| Compound | Space group | Case | Method | Remark | Result |
|---|---|---|---|---|---|
| an extra Y atom in organosilicate glass (SiCOH) with one methyl group to three Si | - | charge +1, mean over cells' lowest sites | r²SCAN | the glass is a bond-switching model | Bader charge of Y 2.25 e; net spin moment 0.0 μB |
| corundum (Al2O3) | - | silicon–yttrium complex (Si_Al–Y_Al), charge +1, atom: Y with 9 O at 2.05 to 2.99 Å, part of the defect | r²SCAN | - | Bader charge of Y (ground state) 2.17 e |
| MoN | Pnma | vacancy-assisted yttrium migration, replacing molybdenum, paired with a molybdenum vacancy, with b < c < a | r²SCAN | a structure wasn't relaxed in its final electronic state | Bader charge of Y (in the lowest state) 1.90 e; magnetic moment of Y (in the lowest state) 0 μB; relaxation volume (in the lowest state) 2.8 Å³; shortest Y-N distance (in the lowest state) 2.21 Å; shortest Y-Mo distance (in the lowest state) 2.84 Å |
| Y-for-W substitution in amorphous W50Si20N30 | - | average over sites | r²SCAN | a learned potential made the glass | Bader charge of Y 1.65 e; Bader volume of Y 12.7 Å³; magnetic moment of Y 0 μB; distance from Y to its nearest atom 2.19 Å |